Relaxed structures from a DFT study of the gas-phase oxidative addition TaHCp2 + Cl2 → TaHCp2Cl2

They can include metastable forms and fragments. Learned potentials proposed many of the starting structures.

The reactants' complex (10 C, 2 Cl, 11 H and 1 Ta atoms, triplet), relaxed in ωB97X-D3(BJ):
24
pbc="F F F"
Ta 0.24 -0.221 -0.34
C 0.791 0.203 1.909
H 0.048 0.604 2.597
C 1.044 -1.18 1.656
H 0.528 -2.021 2.118
C 2.113 -1.269 0.716
H 2.551 -2.186 0.325
C 2.512 0.056 0.392
H 3.296 0.328 -0.311
C 1.705 0.968 1.127
H 1.78 2.054 1.103
C -1.35 -1.537 -1.549
H -1.069 -2.468 -2.04
C -1.351 -0.244 -2.14
H -1.046 -0.012 -3.158
C -1.802 0.698 -1.175
H -1.925 1.768 -1.332
C -2.076 -0.015 0.029
H -2.453 0.418 0.955
C -1.797 -1.396 -0.202
H -1.928 -2.206 0.515
H 1.161 0.257 -1.8
Cl 0.035 3.901 -0.515
Cl -1.006 3.503 1.12
